First-principles data

Calculations on Zr substituting for La in LaIrAl3 [I4mm] (1 in 5) with DFT (PBEsol) yield an a-axis lattice constant of 4.243 Å, a cell parameter along the c axis of 10.79 Å, an average bond length at the dopant site (16 nearest neighbors) of 3.314 Å and a relative change in volume per atom of -1.976 %.